First-principles data

With hybrid DFT (HSE06), we obtain for RbNaSn2O2F6 (space group Pnma) a calculated min. direct gap of 4.83 eV, a calculated fundamental gap including spin–orbit effects of 4.83 eV, a crystallographic density Dx of 4.34 g/cm3 and a decomposition energy (negative if stable) of 86 meV per atom.

Calculations on Ta2SnO6 (space group No. 62) with hybrid DFT (HSE06) yield a calculated min. direct gap of 3.57 eV.

Calculations on Pb2MgCdTe2O12 (space group P-3) with hybrid DFT (HSE06) yield a calculated min. direct gap of 2.71 eV and a calculated fundamental gap including spin–orbit effects of 2.62 eV.

Calculations on Ga2Mg5O8 (space group No. 71) with hybrid DFT (HSE06) yield a calculated min. direct gap of 4.89 eV and a crystallographic density Dx of 4.43 g/cm3.

With hybrid DFT (HSE06), we obtain for MgSeO4·3H2O (space group No. 198) a calculated min. direct gap of 6.16 eV.

With hybrid DFT (HSE06), we obtain for ScLaSi2B2O10 (space group No. 7) a calculated min. direct gap of 6.42 eV, a crystallographic density Dx of 4.13 g/cm3 and a decomposition energy (negative if stable) of 62 meV per atom.

Calculations on Cd4Te3S (space group No. 121) with hybrid DFT (HSE06) yield a calculated min. direct gap of 1.56 eV and a calculated fundamental gap including spin–orbit effects of 1.33 eV.

With hybrid DFT (HSE06), we obtain for TlHgInTe4 (space group I-4) a calculated min. direct gap of 0.73 eV.

Calculations on Ta3Co3Sb4 (space group I-43d) with hybrid DFT (HSE06) yield a calculated min. direct gap of 1.03 eV.

Calculations on La2OSe2 (space group No. 14) with DFT (r2SCAN) yield a calculated min. direct gap of 2.82 eV.

With hybrid DFT (HSE06), we obtain for Cd2Ca3O5 (space group No. 166) a calculated min. direct gap of 3.71 eV.

Calculations on CuCs3Si4 (space group No. 115) with hybrid DFT (HSE06) yield a calculated min. direct gap of 1.31 eV, a calculated fundamental gap including spin–orbit effects of 1.19 eV, a crystallographic density Dx of 3.36 g/cm3 and a decomposition energy (negative if stable) of 40 meV per atom.

With r2SCAN+rVV10, we obtain for BaHgS2 (space group Pa-3) a calculated min. direct gap of 3.17 eV.

With hybrid DFT (HSE06), we obtain for HoOF (holmium oxyfluoride) (space group No. 62) (remark: 4f levels left out) a calculated min. direct gap of 7.30 eV and a calculated fundamental gap including spin–orbit effects of 7.21 eV.

Calculations on Ra2Ba2O(O2)3 (space group P4/mmm) with hybrid DFT (HSE06) yield a calculated min. direct gap of 3.14 eV, a calculated fundamental gap including spin–orbit effects of 2.79 eV, a crystallographic density Dx of 6.88 g/cm3 and a decomposition energy (negative if stable) of 22 meV per atom.

With hybrid DFT (HSE06), we obtain for Cu3In(BO3)2 (space group R-3) a calculated min. direct gap of 2.25 eV and a calculated fundamental gap including spin–orbit effects of 2.22 eV.